Simulation summary

crystal  space group  case  theory  result
Fe6B2Si  Immm, #71  neutral missing Fe atom (3-fold site), supercell of 36 atoms  HSE06  density of states within about 0.4 eV of the Fermi level 0.328 states/eV per atom; spin polarisation near the Fermi level -26.97 %; net spin moment of the cell 58.39 μB; largest spin moment on one atom 2.837 μB
Sr2IrIn2  C2/m, #12  -  r2SCAN+SOC  density of states within about 0.4 eV of the Fermi level 0.627 states/eV per atom
CoIn8  P31m, #157  neutral missing In atom (next to 9 In), supercell of 27 atoms  HSE06  density of states within about 0.4 eV of the Fermi level 0.445 states/eV per atom
ScNbFeSi2  C2/m, #12  -  LDA  density of states within about 0.4 eV of the Fermi level 0.773 states/eV per atom